Calculated properties

When the (100) surface plane of Ba3Ir2Ga intermetallic (P21/c, no. 14) is calculated with DFT (r2SCAN), the r2SCAN-calculated hydrogen adsorption energy ΔE_H is -0.777 eV.
When sodium gadolinium titanium oxide (NaGdTiO4) (Pbcm, no. 57) is calculated with r2SCAN+U+rVV10, the elastic shear modulus is 54 GPa and the elastic modulus (E) is 140 GPa.
We ran r2SCAN+rVV10 on sodium indium telluride (NaInTe2) (Ibam, no. 72) (no spin) and found that its theoretical E_g is 1.0 eV.
When Al2TeSe4 (I4/m, no. 87) is calculated with the study of doping limits (r2SCAN+rVV10, against HSE06's band edges), the n-type doping limit (E_CBM − E_F) is 0.90 eV and the p-type Fermi level limit above E_v is 0.07 eV.
When Ta2Nb6W intermetallic (P-1, no. 2) is calculated with DFT (r2SCAN), the elastic shear modulus is 42 GPa and the elastic modulus (E) is 118 GPa.
When Sc2Co2Ni15 (R-3m) is calculated with DFT (r2SCAN), the net transport spin polarization along the majority-spin direction is 59 %, the ω_p,min over all directions is 3.29 eV, the largest principal value of the plasma frequency tensor is 3.41 eV, the ρ × λ is 14.4 10⁻¹⁶ Ω m², the product of bulk resistivity and mean free path along the most favourable axis is 13.5 10⁻¹⁶ Ω m² and the resistivity × electron MFP, worst axis is 14.8 10⁻¹⁶ Ω m².
When the (001) surface plane of zirconium tin selenide (ZrSnSe4) (P2/m, no. 10) is calculated with r2SCAN+rVV10, the WF is 6.2 eV.
We ran r2SCANh on yttrium gallium aluminum nitride (YGa7Al24N32) (Cm, no. 8) and found that its theoretical band gap in the presence of spin-orbit coupling is 4.85 eV, its D_calc is 4.04 g/cm^3 and its formation energy ΔE_cp relative to the most competing phases is 37 meV per atom.
When C15 LaOs2 is calculated with r2SCAN+rVV10, the E_f is 0.0 eV/atom.
We ran DFT (r2SCAN) on AgZn2Al intermetallic (R-3m, no. 166) and found that its volume is 15 Å^3/atom.
We ran DFT (r2SCAN) on molybdenum nickel silicide (Mo11NiSi24) (P1, no. 1) and found that its E_f is -0.4 eV/atom.
When the (100) surface plane of zircon-type TaBO4 (on: cation) is calculated with DFT (r2SCAN) (remark: with the H2O split), the E_ads (H2O, metal/metalloid ion site) is -1.60 eV and the E_ads(H2O) − E_ads(NH3) on a metal or metalloid ion is -0.17 eV.